{"formula": "cubic perovskite SrCrO₃", "xc": "r²SCAN", "volume [Å³/atom]": 11.1}
{"formula": "Ag₇Te₃S", "sg": "R3m, no. 160", "xc": "r2SCAN+rVV10", "volume [Å³/atom]": 23.3}